Crystal  Space group  System  Method  Result
CuFeCl3Br  P1  V_Cl^0 (site 3 of 3), 24 atoms per supercell  HSEsol  theoretical energy gap between occupied and unoccupied states 1.293 eV; total spin magnetic moment of the cell 1 μ_B; largest single-site spin moment (m_max) 3.950 μ_B
ferroelectric LiTaO3  R3c  Sc substituting for Ta, 1 in 14  revM11  theoretical energy gap between occupied and unoccupied states 6.016 eV; total spin magnetic moment of the cell 2 μ_B; largest single-site spin moment (m_max) 0.532 μ_B
ordered Ge0.6Si0.4  I4_1/amd  Ge_i^0, 30 atoms per supercell  DFT (PBEsol)  theoretical energy gap between occupied and unoccupied states 0.000 eV
CsCOF3  P2_1/c  N_O, 1-in-4 replacement  DFT (PBEsol)  theoretical energy gap between occupied and unoccupied states 0.647 eV
ordered Ga0.875Al0.125Se  P3m1  V_Ga^0 (site 7 of 7), 48 atoms per supercell  rVV10  theoretical energy gap between occupied and unoccupied states 0.000 eV
HfSnSSe3  P1  Bi_Se (site 2 of 3), 1-in-18 replacement  optB86b-vdW  theoretical energy gap between occupied and unoccupied states 0.000 eV
Ga6Ge5  R-3c  -  hybrid DFT (HSE06)  theoretical energy gap between occupied and unoccupied states 0.131 eV
hexagonal YGaO3  P63cm  Be substituting for Ga, 1 in 6  DD-RSH-CAM  theoretical energy gap between occupied and unoccupied states 4.251 eV; total spin magnetic moment of the cell 1 μ_B; largest single-site spin moment (m_max) 0.729 μ_B
ordered In0.5Ga0.5P0.125Sb0.875  Pm  Pb_Ga (site 1 of 4), 1-in-8 replacement  hybrid DFT (HSE06)  theoretical energy gap between occupied and unoccupied states 0.000 eV
ordered Sr0.5Ca0.5O  P4/mmm  V_O^0 (next to 4 Ca and 2 Sr), 32 atoms per supercell  GW (G₀W₀@r²SCAN)  theoretical energy gap between occupied and unoccupied states 2.461 eV
BiSO  I4/mmm  V_Bi^0, 30 atoms per supercell  hybrid DFT (HSE06)  theoretical energy gap between occupied and unoccupied states 0.000 eV
NaSc2BiO6  R3  neutral O vacancy (4-fold site), 40-atom cell  optPBE-vdW  theoretical energy gap between occupied and unoccupied states 1.014 eV